Calculated properties

Within hybrid DFT (HSE06), Cu2BiScSe4 [Fmm2] is found to have a computed energy gap of 1.47 eV. BePb3S4 [P-43m] was studied in vdW-DF2, where its lowest ω_opt(Γ) (< 0 if imaginary) equals 34.09 cm-1. Within HSE06+D3, C18H10Cl2N2 [P21/c] is found to have a computed energy gap of 2.92 eV. Within DFT (LDA), CaSn3 [Pm-3m] (remark: doubtful) is found to have a DOS within ~0.2 eV of EF of 0.396 states/eV per atom and a mean Fermi speed of 5.137 10⁵ m/s.